First-principles data

According to r²SCAN, MgHf2Au3 (space group P4/mmm) has a lattice constant a of 3.174 Å, a c lattice constant of 11.12 Å, a mass density of 14.41 g/cm3, a mean distance to the closest neighbouring atom of 2.895 Å, a shortest center-to-vertex distance in the Au coordination polyhedron of 2.863 Å and a first-shell Au bond distance (max.) of 3.174 Å.
According to GFN1-xTB (tight binding), In5GaP5Bi (space group Pmm2) has a lowest zone-center optical phonon frequency (negative if imaginary) of 14.57 1/cm.
According to GGA-PBEsol, Ta2SiGe (space group Cmmm) has a polycrystalline shear wave velocity of 2.613 km/s and a θ_D from the mean sound velocity of 345.6 K.
According to HSE, HfZr2Cu (space group P4/mmm) (+1.6% (001) biaxial strain, out-of-plane dimension fixed) (remark: without LO-TO splitting) has a maximum zone-center phonon frequency (no LO-TO splitting) of 160 1/cm.
At the r²SCAN level, FeRu3Cu2Al6 (space group I4mm) shows a V/N of 13 Å^3/atom.
According to PET-MAD-S 1.6 (machine-learned potential), Ga3Al2AsSb4 (space group R3m) (-2.4% [0001] uniaxial strain) (remark: without LO-TO splitting) has a maximum zone-center phonon frequency (no LO-TO splitting) of 336 1/cm.
According to PET-MAD-S 1.6 (machine-learned potential), Ba6SeSTe4 (space group C2/m) has a bulk modulus B_0 of 34 GPa.
According to GGA-PBEsol, InAl4P3Bi2 (space group R3m) has a V/N of 26 Å^3/atom.
According to GGA-PBEsol, In4NP3 (space group Amm2) has a V/N of 23 Å^3/atom.
At the r2SCAN+D3(BJ) level, Sn3GeS2Se6 (space group P3m1) (+2.4% [1-100] uniaxial strain) shows a lowest zone-center optical phonon frequency (negative if imaginary) of 15.66 1/cm.
According to SCAN, Bi3Sb2S (space group P-3m1) has a density of electronic states g(E) within roughly 0.2 eV on either side of the Fermi level of 0.578 states/eV per atom.
At the HSE level, SnGe2SiO8 (space group C2/m) shows a heat of formation of -1.9 eV atom⁻¹.
At the HSE level, NbCo2Al3 (space group P4/mmm) shows a density of electronic states g(E) within roughly 0.4 eV on either side of the Fermi level of 0.320 states/eV per atom.
At the r²SCAN level, FePdP (space group P4/nmm) shows a computed E_g of 0.0 eV.
At the WC level, GaTaO4 (space group Cmmm) (uniaxially strained by +3% along [100], zero transverse strain) shows a computed minimum direct band gap of 1.866 eV.
At the EAM (force field) level, Au3Cu (space group Pm-3m) (+2% biaxial strain in the (110) plane) (remark: without LO-TO splitting) shows a maximum zone-center phonon frequency (no LO-TO splitting) of 176 1/cm.
At the r²SCAN level, ZrNbB4 (space group Immm) shows a V/N of 10 Å^3/atom.
According to vdW-DF3-opt1, Zn3In2Te2 (space group R-3m) has a computed E_g of 0.0 eV.
At the r²SCAN level, Zr2PtPdGa2 (space group P-6m2) shows a heat of formation of -0.9 eV atom⁻¹.
According to OFR2, Cd2Be3S3Se2 (space group Imm2) has a computed E_g of 1.9 eV.
At the HSE06+D3(BJ) level, Nb3VO10 (space group Pm) shows a computed E_g of 3.3 eV.
According to RPA@r2SCAN, B2NAs (space group Pmn21) has a heat of formation of 0.0 eV atom⁻¹.
According to HSE, Cu3In2GaO6 (space group C2/m) has an average electron effective mass of 0.45 mₑ.
According to rVV10, Mo2CrS2Se4 (space group P3m1) (-2% biaxial strain in the (0001) plane) (remark: not the ground state; doubtful) has a computed E_g of 0.0 eV.
At the GGA-PBEsol level, Ir3Au (space group Cmmm) (on the lattice of Pt3Au) shows a density of electronic states g(E) within roughly 0.2 eV on either side of the Fermi level of 1.562 states/eV per atom, a polarization-averaged intraband plasma energy of 6.723 eV and a direction-averaged ρλ of 4.986 10⁻¹⁶ Ω m².
At the PET-MAD-S 1.6 (machine-learned potential) level, Ti4MoWC4 (space group Pm) (+1.5% (001) biaxial strain, out-of-plane dimension fixed) shows a lowest zone-center optical phonon frequency (negative if imaginary) of 98.76 1/cm.
According to r²SCAN, VRh (space group P2/m) has a density of electronic states g(E) within roughly 0.2 eV on either side of the Fermi level of 0.698 states/eV per atom.
At the LDA level, Rh3Cd (space group P63/mmc) shows a V/N of 14 Å^3/atom.
At the PET-OMat-S+D3(BJ) (machine-learned potential) level, CdHg2S2Se (space group C2) shows a lowest zone-center optical phonon frequency (negative if imaginary) of 34.84 1/cm.
According to HSE, Li3Te2 (space group P4mm) has a density of electronic states g(E) within roughly 0.2 eV on either side of the Fermi level of 0.312 states/eV per atom.
According to SevenNet-0 (machine-learned potential), BaSrPb2Sb2O (space group Imm2) has a heat of formation of -1.0 eV atom⁻¹.
In the lab, BaZrO3 (Pm-3m) shows an electronic permittivity of 4. At the GGA-PBEsol level, BaZrO3 (space group P63/mmc) shows a lowest zone-center optical phonon frequency (negative if imaginary) of -101.9 1/cm, a one-third of the trace of the high-frequency dielectric tensor of 4.722, a long-wavelength index of refraction (isotropic average) of 2.173 and a birefringence (n_e − n_o) of 0.004.